Simulation summary

Ti6Ni17Ge4Si3 (I4/mmm) / DFT (r2SCAN) / shear modulus G: 66 GPa / elastic modulus: 179 GPa
CaPbCdF6 (P-3m1) / r²SCAN+rVV10 / shear modulus G: 30 GPa / elastic modulus: 82 GPa
jadeite (NaAlSi2O6) (C2/c) / DFT (r2SCAN) / shear modulus G: 88 GPa / elastic modulus: 219 GPa [lab value: shear modulus 84 GPa (clinopyroxene)]
FePt2Hg (P4/mmm) / DFT (r2SCAN) / shear modulus G: 42 GPa / elastic modulus: 115 GPa
CaMg3S4 (R-3m) / DFT (r2SCAN) / shear modulus G: 51 GPa / elastic modulus: 124 GPa
LiRhZn2 (Fm-3m) / DFT (r2SCAN) / shear modulus G: 40 GPa / elastic modulus: 107 GPa
silver orthomolybdate (Fd-3m) / r²SCAN+rVV10 / shear modulus G: 13 GPa / elastic modulus: 38 GPa
Be3Se2S (Cmc21) / r²SCAN+rVV10 / shear modulus G: 60 GPa / elastic modulus: 147 GPa